Crystal & Space group & Functional & Remark & Result \\
\hline
HgInAsSe & No. 160 & r²SCAN with spin–orbit coupling & The undoped crystal's own electrons and holes change the coefficient by 10 μV/K or more up to 10¹⁹ per cm³ at 300 K, up to 10¹⁹ at 600 K and up to 10²⁰ at 900 K, and the second set's often at heavier doping and lower temperature too. Those values, of which some even have their sign reversed, hang on the gap, and on giving electrons and holes the same relaxation time. r2SCAN can close a real gap & undoped Seebeck coefficient (300 K) -70 μV/K; undoped Seebeck coefficient (600 K) -61 μV/K; undoped Seebeck coefficient (900 K) -52 μV/K \\
bismuth copper oxysulfide & No. 129 & r²SCAN with spin–orbit coupling & The undoped crystal's own electrons and holes change the coefficient by 10 μV/K or more up to 10¹⁹ per cm³ at 600 K and up to 10²⁰ at 900 K, and the second set's often at heavier doping and lower temperature too. Those values, of which some even have their sign reversed, hang on the gap, and on giving electrons and holes the same relaxation time. r2SCAN usually makes a gap too narrow. HSE06 gives these bands a gap of 0.97 eV & undoped Seebeck coefficient (a, 300 K) -232 μV/K; undoped Seebeck coefficient (a, 600 K) -162 μV/K; undoped Seebeck coefficient (a, 900 K) -146 μV/K; undoped Seebeck coefficient (c, 300 K) -476 μV/K; undoped Seebeck coefficient (c, 600 K) -237 μV/K; undoped Seebeck coefficient (c, 900 K) -170 μV/K \\